We ran DFT (r2SCAN) on orthorhombic V₂Nb₅N₈ in Cmcm, no. 63 and found that its heat of formation is -1.24 eV/atom.

When rhombohedral Ni₃Ce₅Sr in R3̄m, no. 166 is calculated with DFT (r2SCAN), the heat of formation is -0.19 eV/atom.

We ran r2SCAN+rVV10 on TiGeNbTe4 in P21/c and found that its heat of formation is -0.59 eV/atom.

When tetragonal AlCu₆Ni₅Mn₄ in P4/mmm, no. 123 is calculated with DFT (r2SCAN), the heat of formation is -0.13 eV/atom.

We ran DFT (r2SCAN) on tetragonal Al₂GaIr₄ in I4/mmm, no. 139 and found that its heat of formation is -0.64 eV/atom.

When triclinic HgGe₂Bi₂ in P1̄, no. 2 is calculated with r2SCAN+rVV10, the heat of formation is 0.04 eV/atom.

We ran r2SCAN+U on tetragonal MoTaO₄ in P4̄2₁m, no. 113 and found that its heat of formation is -2.73 eV/atom.

We ran r2SCAN+rVV10 on Mn3AgAsTe2 in P4/nmm and found that its heat of formation is -0.41 eV/atom.

We ran DFT (r2SCAN) on orthorhombic RuSr₃O₅ in Pcca, no. 54 and found that its heat of formation is -2.48 eV/atom.

We ran DFT (r2SCAN) on orthorhombic-I titanium dioxide and found that its heat of formation is -3.24 eV/atom. In experiments on it, the formation enthalpy is -941.8 kJ/mol (brookite, 298 K).

When YCu2Si in Cmcm (no spin) is calculated with DFT (r2SCAN), the heat of formation is -0.39 eV/atom.

When triclinic CuSeS₃ in P1, no. 1 is calculated with r2SCAN+rVV10, the heat of formation is -0.01 eV/atom.